ZnBe3Se4 (#121)
functional: HSE06
theoretical bandgap energy: 3.53 eV

Ba2PbO2(SO4) (#36)
functional: r2SCAN
theoretical bandgap energy: 3.30 eV